Computed values

Q: What does r2SCAN+rVV10 give for a C atom (in C12H33HfN4; bonded to 3 H and N; C-N 1.46 Å; one of 3 alike) of reacted Hf(NEtMe)4 (turned into C12H33HfN4 (with H from the slab, on Hf and O)) on hydroxylated m-HfO2(-111) with 2.3 terminal OH, 2.3 bridging OH and 2.3 H2O per nm² (coverage 0.76 per nm²) (remark: other products may be lower)?
A: The C-H bond length (min) is 1.09 Å, the largest bond length d(C–H) is 1.10 Å and the height h above the top non-H atom of the adsorbate-free slab is 3.5 Å.

Q: What does r2SCAN+rVV10 give for a C atom (in C2H6N; bonded to 3 H and N; one of 2 alike) of reacted Zr(NMe2)4 (split into C6H18FN3Zr (with F from the slab, on O and Si) and C2H6N (on Si)) on α-cristobalite SiO2(101) surface with 4.9 F atoms per nm² (coverage 0.61 per nm²) (remark: other products may be lower)?
A: The C-H bond length (min) is 1.09 Å, the largest bond length d(C–H) is 1.10 Å, the interatomic distance between bonded C and N atoms is 1.46 Å and the height h above the top non-H atom of the adsorbate-free slab is 0.6 Å.